{"formula": "SnAg2Ba5", "sg": "#140", "xc": "r²SCAN", "tin 5p occupation number per atom": 4.4, "occupied Sn 5p band centre relative to E_F [eV]": -1.23}
{"formula": "TiAg2", "sg": "P6/mmm", "xc": "r²SCAN", "titanium 3d occupation number per atom": 2.9, "occupied Ti 3d band centre relative to E_F [eV]": -1.09, "silver 4d occupation number per atom": 9.8, "occupied Ag 4d band centre relative to E_F [eV]": -5.06}
{"formula": "PtLaSi2", "sg": "#63", "xc": "r²SCAN", "lanthanum 5d occupation number per atom": 2.3, "occupied La 5d band centre relative to E_F [eV]": -2.73, "lanthanum 4f occupation number per atom": 0.2, "occupied La 4f band centre relative to E_F [eV]": -1.96, "platinum 5d occupation number per atom": 8.9, "occupied Pt 5d band centre relative to E_F [eV]": -4.50}
{"formula": "WBiO4", "sg": "#63", "xc": "r²SCAN+U", "oxygen 2p occupation number per atom": 4.9, "occupied O 2p band centre relative to E_F [eV]": -5.52}
{"formula": "MnFe2Ti3P6O24", "sg": "#1", "xc": "r²SCAN+U", "phosphorus 3p occupation number per atom": 1.0, "P 3p-band center vs. VBM (occupied states) [eV]": -7.13, "oxygen 2p occupation number per atom": 5.0, "O 2p-band center vs. VBM (occupied states) [eV]": -4.91}
{"formula": "InZrCu2", "sg": "#194", "xc": "r²SCAN", "copper 3d occupation number per atom": 9.7, "occupied Cu 3d band centre relative to E_F [eV]": -3.48, "zirconium 4d occupation number per atom": 3.2, "occupied Zr 4d band centre relative to E_F [eV]": -2.25, "indium 5s occupation number per atom": 1.2, "occupied In 5s band centre relative to E_F [eV]": -6.46}
{"formula": "MnInTaO6", "sg": "P42nm", "xc": "r²SCAN+U", "tantalum 5d occupation number per atom": 2.3, "Ta 5d-band center vs. VBM (occupied states) [eV]": -4.08, "oxygen 2p occupation number per atom": 4.9, "O 2p-band center vs. VBM (occupied states) [eV]": -2.81}
{"formula": "Sn4Ga2In5", "sg": "#12", "xc": "r²SCAN", "gallium 4p occupation number per atom": 1.9, "occupied Ga 4p band centre relative to E_F [eV]": -3.94, "tin 5s occupation number per atom": 1.5, "occupied Sn 5s band centre relative to E_F [eV]": -6.65, "tin 5p occupation number per atom": 2.3, "occupied Sn 5p band centre relative to E_F [eV]": -3.18}
{"formula": "Ca6Ga2NF", "sg": "Fm-3m", "xc": "r²SCAN", "fluorine 2p occupation number per atom": 5.8, "occupied F 2p band centre relative to E_F [eV]": -8.40}
{"formula": "Y2CeNa3O6", "sg": "#12", "xc": "r²SCAN+U", "cerium 5d occupation number per atom": 1.3, "Ce 5d-band center vs. VBM (occupied states) [eV]": -4.91, "cerium 4f occupation number per atom": 1.2, "Ce 4f-band center vs. VBM (occupied states) [eV]": -0.51, "yttrium 4d occupation number per atom": 1.2, "Y 4d-band center vs. VBM (occupied states) [eV]": -4.82}
{"formula": "PdNi2O4", "sg": "#65", "xc": "r²SCAN+U", "nickel 3d occupation number per atom": 8.2, "Ni 3d-band center vs. VBM (occupied states) [eV]": -2.68, "palladium 4d occupation number per atom": 7.9, "Pd 4d-band center vs. VBM (occupied states) [eV]": -3.72, "oxygen 2p occupation number per atom": 5.0, "O 2p-band center vs. VBM (occupied states) [eV]": -3.20}
{"formula": "Be2AgRb3F8", "sg": "#164", "xc": "r²SCAN", "rubidium 4p occupation number per atom": 5.9, "Rb 4p-band center vs. VBM (occupied states) [eV]": -8.73, "silver 4d occupation number per atom": 10, "Ag 4d-band center vs. VBM (occupied states) [eV]": -0.62, "fluorine 2p occupation number per atom": 5.7, "F 2p-band center vs. VBM (occupied states) [eV]": -3.25}
{"formula": "Ta4GeB", "sg": "#124", "xc": "r²SCAN", "tantalum 5d occupation number per atom": 4.0, "occupied Ta 5d band centre relative to E_F [eV]": -2.60, "germanium 4s occupation number per atom": 1.2, "occupied Ge 4s band centre relative to E_F [eV]": -10.11, "germanium 4p occupation number per atom": 2.9, "occupied Ge 4p band centre relative to E_F [eV]": -4.47}
{"formula": "MgAgLiBr4", "sg": "#74", "xc": "r²SCAN+rVV10", "silver 4d occupation number per atom": 9.9, "Ag 4d-band center vs. VBM (occupied states) [eV]": -1.81, "bromine 4p occupation number per atom": 5.7, "Br 4p-band center vs. VBM (occupied states) [eV]": -2.17}
{"formula": "La5Ca2Si2", "sg": "#64", "xc": "r²SCAN", "lanthanum 5d occupation number per atom": 2.3, "occupied La 5d band centre relative to E_F [eV]": -1.18, "lanthanum 4f occupation number per atom": 0.1, "occupied La 4f band centre relative to E_F [eV]": -0.99, "silicon 3p occupation number per atom": 2.8, "occupied Si 3p band centre relative to E_F [eV]": -2.08}
{"formula": "HfCe2Ca3P6", "sg": "#12", "xc": "r²SCAN", "cerium 5d occupation number per atom": 2.3, "cerium 4f occupation number per atom": 1.0, "Ce 4f-band center vs. VBM (occupied states) [eV]": -0.67, "hafnium 5d occupation number per atom": 2.7, "phosphorus 3p occupation number per atom": 4.1, "P 3p-band center vs. VBM (occupied states) [eV]": -1.61}